Simulation summary

With MACE-MPA-0 (machine-learned potential), we obtain for the AuBa4Sr(010) surface (P21/m) (4.2 Å thick film) a surface energy of 0.29 J/m².